- Li2SrTa2O7 [I4/mmm], on the lattice of Li2CaTa2O7: LAK mean electron mass 0.46 electron masses
- ordered Zr$_{0.5}$Ti$_{0.5}$O$_2$ [P-4m2, No. 115]: rSCAN (remark: doubtful) mean electron mass 1.16 electron masses
- La$_4$Y$_2$O$_9$ [C2/m, No. 12]: RPBE mean electron mass 1.50 electron masses
- PbHf$_2$SiO$_8$ [Pm, No. 6]: GGA-PBEsol mean electron mass 0.43 electron masses